PET-OMAD-S (machine-learned potential) run on La-Ag-Al compound LaAg2Al3 [P6/mmm], point defect Zr_La, 1 in 9 finished: substitutional energy = 1.34 eV
DFT (r2SCAN) run on Sc-Pt-Zn compound Sc5Pt4Zn [P4/mmm], point defect Co_Pt (next to 5 Pt, 8 Sc and 1 Zn), 1 in 16 finished: substitutional energy = 1.84 eV
DFT (r2SCAN) run on RuPS [P21/c], point defect Te_S, 1 in 12 finished: substitutional energy = 1.80 eV
BEEF-vdW run on cesium calcium cadmium oxide (Cs2CaCd2O4) [C2/m], point defect F_O (6-fold site), 1 in 12 (remark: doubtful: it includes the strain energy of another functional's geometry) finished: substitutional energy = -1.31 eV
DFT (PBEsol) run on Ag3SbF12 [P-1], point defect O_F (site 2 of 6), 1 in 24 finished: substitutional energy = 2.47 eV
SevenNet-0 (machine-learned potential) run on TiMo3S2Te6 [Pm], V substituting for Mo (next to 2 S and 4 Te), 1 in 6 (remark: doubtful: it includes the strain energy of another functional's geometry) finished: substitutional energy = 0.04 eV
DFT (r2SCAN) run on platinum palladium boride (Pt2Pd4B) [Fddd], point defect Fe_Pd, 1 in 16 finished: substitutional energy = -0.17 eV
hybrid DFT (HSE06) run on Au-Ag-Zn compound AuAg5Zn6 [Cmmm], point defect Ga_Zn (next to 6 Ag and 2 Au), 1 in 18 finished: substitutional energy = 0.18 eV
hybrid DFT (HSE06) run on Pd-In compound Pd2In3 [P-3m1], point defect Re_Pd, 1 in 12 (remark: doubtful: it includes the strain energy of another functional's geometry) finished: substitutional energy = 3.17 eV
hybrid DFT (HSE06) run on indium aluminum arsenide (InAl2As3) [P1], point defect P_As (site 6 of 6), 1 in 12 (remark: doubtful: it includes the strain energy of another functional's geometry) finished: substitutional energy = -0.07 eV
MACE-MPA-0 (machine-learned potential) run on fluorite uranium dioxide, point defect Cl_O, 1 in 16 finished: substitutional energy = 5.56 eV
DFT-LDA run on chalcopyrite silver aluminum selenide [I-42d], point defect Ge_Se, 1 in 16 (remark: doubtful: it includes the strain energy of another functional's geometry) finished: substitutional energy = 2.68 eV